Computed values

Formula & Symmetry & Method & Result \\
\hline
La4Ga4O4Se3S5 & Pm & HSE & E$_{f}$ -2.02 eV per atom \\
triclinic ordered ZnGePSb$_{0.5}$As$_{0.5}$ & No. 1 & PET-OMat-S (machine-learned potential) & modulus of rigidity (Hill average) 37.94 GPa; polycrystalline Young's modulus (Hill) 93.90 GPa; highest Gamma-point phonon wavenumber of the calculated cell 346.1 1/cm; formation energy referenced to the Cc phases of ZnGePAs and ZnGePSb 10.04 meV per atom; ν$_{H}$ 0.238; v$_{L}$ (polycrystal) 4.808 km s⁻¹ \\